| Compound | Space group | System | Theory | Remark | Formation energy E_f [eV] |
|---|---|---|---|---|---|
| trigonal NbW₃Se₄Te₄ | #156 | neutral antisite tungsten on the selenium sublattice (site 2 of 4), 36-atom cell, from the pure elements | BEEF-vdW | doubtful: it includes the strain energy of another functional's geometry | 4.89 |
| trigonal Ti₃Ta₃C₄Si₂ | #164 | neutral carbon self-interstitial, 48-atom cell, from the pure elements | optB88-vdW | doubtful: it includes the strain energy of another functional's geometry | 0.44 |
| orthorhombic Cd₃HgSe₄ | #26 | neutral antisite mercury on the cadmium sublattice (site 1 of 2), 32-atom cell, from the pure elements | r2SCAN | - | 1.04 |
| tetragonal Zn₂GeSiN₄ | #121 | neutral silicon vacancy defect, 40-atom cell, from the pure elements | MACE-MPA-0 (machine-learned potential) | - | 9.32 |